Task: estimate the r²SCAN result for SmPtAl [Pnma].
Answer: bulk modulus 115 GPa

Q: What does r²SCAN give for Rb6Si10O23 [Amm2]?
A: The ΔE<sub>f</sub> is -2.82 eV atom⁻¹.

Q: What does r²SCAN give for YRu<sub>2</sub>Zn<sub>2</sub>B [No. 123]?
A: The wavelength of the dip in R(λ) is 690 nm and the reflectivity at the bottom of the spectral dip is 41 %.

Q: What does r²SCAN give for YV<sub>6</sub>Sn<sub>6</sub> [No. 191]?
A: The ΔE<sub>f</sub> is -0.26 eV atom⁻¹.

Task: estimate the r²SCAN result for Zr<sub>5</sub>Ir<sub>6</sub>In [No. 71].
Answer: mean atomic volume 17.5 Å³/atom

Task: estimate the r²SCAN result for Cu<sub>3</sub>TiSe<sub>4</sub> [No. 215].
Answer: closest Ti–Se contact distance 2.41 Å and closest Cu–Se contact distance 2.43 Å

Task: estimate the r²SCAN result for VW<sub>2</sub>B<sub>2</sub> [No. 127].
Answer: free-carrier plasma energy without interband screening 4.79 eV, minimum unscreened plasma energy over polarizations 3.51 eV, opaque-surface solar absorptance α<sub>sol</sub> 39 %, visible light transmission (VLT) through a 10 nm film 17 %, spectral width of the indefinite-permittivity range 0.00 eV and average interband dielectric loss factor ε″ over the 800–2500 nm band 48

Task: estimate the r2SCAN+U result for Ra<sub>2</sub>MnTaO<sub>6</sub> [No. 139].
Answer: mean atomic volume 14.2 Å³/atom